perovskite SrTiO3 with 4 Hf for Ti in 8 formula units, one quasi-random cell, stress-free, space group Cc, pseudocubic axes a ≤ b ≤ c, single domain at 0 K and fixed strain by PBEsol (remark: the same calculation in r2SCAN+rVV10 missed its lab check; seems to include a switch that may be irreversible; the cell is polar, so this may be a frozen ferroelectric's response; omits the quantum motion that keeps real SrTiO3 non-polar) -> εr along a between E = −1 and +1 MV/cm 138, induced polarization along the a axis at 1 MV/cm for the stiffer field polarity 5.03 μC/cm², energy storage density at 1 MV/cm along the a axis, in the stiffer sense 2.39 J/cm³, a-axis polarisation induced by a field of 1 MV/cm in the more polarisable sense 19.31 μC/cm², ESD at 1 MV/cm along a (softer bias polarity) 5.70 J/cm³
cubic niobium (Im-3m), r2SCAN structure by r²SCAN -> average Fermi velocity 6.94 ×10⁵ m/s